CuBr-IV (#129) / derived from a calculation of effective masses (r2SCAN on HSE06+D3's structure, without spin-orbit coupling) / mean intralayer effective mass of holes with the r²SCAN functional: 1.44 mₑ
MoTe$_{2}$ (molybdenum telluride) (#194) / derived from a calculation of effective masses (r2SCAN on HSE06+D3's structure, without spin-orbit coupling) / mean intralayer effective mass of holes with the r²SCAN functional: 1.01 mₑ
CuI (copper iodide) (#12) / derived from a calculation of effective masses (r2SCAN on HSE06+D3's structure, without spin-orbit coupling) / mean intralayer effective mass of holes with the r²SCAN functional: 0.62 mₑ
Sn$_{2}$SeBr$_{2}$ (#166) / derived from a calculation of effective masses (r2SCAN on HSE06+D3's structure, without spin-orbit coupling) / mean intralayer effective mass of holes with the r²SCAN functional: 0.37 mₑ
GaSiSe3 (R-3) / derived from a calculation of effective masses (r2SCAN on HSE06+D3's structure, without spin-orbit coupling) / mean intralayer effective mass of holes with the r²SCAN functional: 0.80 mₑ
Cu$_{3}$Sn$_{4}$Se$_{2}$I$_{7}$ (#156) / derived from a calculation of effective masses (r2SCAN on HSE06+D3's structure, without spin-orbit coupling) / mean intralayer effective mass of holes with the r²SCAN functional: 0.21 mₑ
Tl$_{2}$O (thallium oxide) (#166) / derived from a calculation of effective masses (r2SCAN on HSE06+D3's structure, without spin-orbit coupling) / mean intralayer effective mass of holes with the r²SCAN functional: 0.92 mₑ
β-HfNI / derived from a calculation of effective masses (r2SCAN on HSE06+D3's structure, without spin-orbit coupling) / mean intralayer effective mass of holes with the r²SCAN functional: 0.59 mₑ
ordered Sn$_{0.5}$Ge$_{0.5}$I$_{2}$ (#4) / derived from a calculation of effective masses (r2SCAN on HSE06+D3's structure, without spin-orbit coupling) / mean intralayer effective mass of holes with the r²SCAN functional: 0.31 mₑ
YTeCl (#59) / derived from a calculation of effective masses (r2SCAN on HSE06+D3's structure, without spin-orbit coupling) / mean intralayer effective mass of holes with the r²SCAN functional: 0.32 mₑ